First-principles data

When the model's only Mo atom bonded to eight Mo and two O in the electrode in a stack of amorphous Al2O3 between Mo(110) electrodes is calculated with PBEsol on r2SCAN geometries (remark: atoms' shifts narrowly missed their lab check; one small model of the interface; the stack has a lower, rebuilt form), the Mo 3d binding-energy shift in the initial-state approximation with respect to the mean peak position in the electrode interior is 0.25 eV.